[vdW-DF-cx] BaAuInGa2 in Imm2: density of states within about 0.2 eV of the Fermi level = 0.395 states/eV per atom
[SevenNet-l3i5 (machine-learned potential)] Ti3Pt2PdGa2Al in Amm2 (remark: without LO-TO splitting): top optical phonon = 292 cm-1
[PBEsol] LaAu4Pd in F-43m: volume = 19 Å³/atom
[PBEsol] Zr2TiPt3GeSi2 in Imm2, +0.75% shear strain between [010] and [001]: static permittivity = 22
[HSE06] Hf3NbTa4Ge4 in Amm2: volume = 18 Å³/atom
[optB86b-vdW] YZrZn2 in P4/mmm: volume = 20 Å³/atom
[r2SCAN+D3(BJ)] BeHgGe2P4 in I-4: calculated smallest direct gap = 1.406 eV
[LDA] Sc2RuIr in P4/mmm (remark: doubtful: it includes the strain energy of another functional's geometry): energy of mixing from ScIr and ScRu in the Pm-3m structure = -41.64 meV/atom
[PBEsol] Rb5LiSOTe in P4mm: elastic constant C11 = 27.05 GPa, elastic constant C12 = 5.46 GPa, elastic constant C13 = 11.14 GPa, elastic constant C33 = 26.92 GPa, elastic constant C44 = -1.72 GPa
[HSE06] AgCa2Br5 in C2/c: calculated smallest direct gap = 3.475 eV
[HSE06] TiAu2Zn in Fm-3m (remark: doubtful: it includes the strain energy of another functional's geometry): energy of formation = -0.4 eV/atom
[PET-OMAD-S (machine-learned potential)] NaCaBN2 in I-4m2: elastic constant C44 = 3.43 GPa, Poisson's ratio (Hill average) = 0.404
[r2SCAN] KAg2YCl6 in R-3: lowest optical phonon at the zone centre (negative if imaginary) = 34.12 cm⁻¹, mean electronic relative permittivity = 2.752, long-wavelength refractive index (mean over directions) = 1.659, birefringence (extraordinary less ordinary index) = -0.168
[r2SCAN+D3(BJ)-ATM] Cs2HfCl4Br2 in I4/mmm (remark: doubtful): hole mass (harmonic mean over directions) = 1.481 m_e
[PBEsol] Zr2CoSi2 in C2/m, +1.6% uniaxial strain along [010]: density of states within about 0.2 eV of the Fermi level = 0.697 states/eV per atom, energy relative to the unstrained cell = 2.173 meV/atom, uniaxial stress, positive in tension = 2.944 GPa
[PBEsol] Mg4Cd2TeSe5 in P1, -1% uniaxial strain along [001]: energy relative to the unstrained cell = 0.355 meV/atom, uniaxial stress, positive in tension = -0.406 GPa